Computed values

When MgAg<sub>2</sub>GeS<sub>4</sub> (Pmn2<sub>1</sub>) is calculated with r2SCAN, the cell length a is 7.688 Å, the unit-cell edge length b is 7.072 Å and the c is 6.580 Å.